- S adsorbed on clean Ir(100), coverage 10.2 nm⁻², A = 1.18 nm² per surface cell: r²SCAN+rVV10 (remark: from a provisional projection) mean ICOHP per S–Ir bond, added S with 4 Ir neighbours -2.72 eV, avg. S-Ir bond order from ICOBI, added S on 4 Ir 0.41